Computed values

We ran HSE06 on Zr5SnN8 (space group No. 216) and found that its stiffness matrix element C44 is 122.5 GPa, its VRH Poisson's ratio is 0.295, its polycrystalline longitudinal sound velocity is 7.631 km s⁻¹, its shear sound speed (polycrystalline) is 4.113 km s⁻¹ and its Debye temperature from elastic constants is 575.1 K.